Simulation summary

crystal	symmetry	system	theory	surface energy per unit area [J/m²]
FeCo2Zn	Fm-3m	(110) surface	r2SCAN	2.12